DFT-HSE06 run on InAlNSb (P3m1), (11-20) surface, 7.8 Å film (remark: doubtful: this k-mesh is coarse for a metal) finished: electron affinity = 4.52 eV
PBEsol+SOC run on CdZn2O3 (I-4m2), substitutional Fe impurity at the Zn site, 1/10 substitution (remark: doubtful: the moment doesn't fit the electron count, so bands are partly filled on this k-mesh) finished: net spin moment of the cell = 4.813 μB, largest spin moment on one atom = 3.798 μB, largest orbital moment on one atom, in size = 0.023 μB
DFT-PBEsol run on Lu2BiO2 (I4/mmm), (101) slab, 7.2 Å thick film finished: density of states within about 0.2 eV of the Fermi level = 0.206 states/eV per atom
DFT-r2SCAN run on YSeO3F (P21/m) finished: energy of formation = -2.62 eV per atom
TM run on SnSb2Te4 (R-3m), Se substituting for Te (3-fold site), 1 in 16 (remark: doubtful: it includes the strain energy of another functional's geometry) finished: substitution energy = -0.12 eV
optB86b-vdW run on YLuF6 (Fm-3m), neutral Y interstitial, 32-atom cell finished: net spin moment of the cell = 1 μB, largest spin moment on one atom = 0.343 μB
DFT-r2SCAN run on CrPd14Ga (P4/mmm) finished: lattice constant a = 5.512 Å, lattice constant c = 7.794 Å
r2SCAN+rVV10 run on La3NiInS7 (P63), Cl substituting for S (site 1 of 3), 1 in 14 (remark: not the ground state; doubtful: the run may have ended in a false, metastable or unconverged electronic or spin state) finished: largest spin moment on one atom = 1.194 μB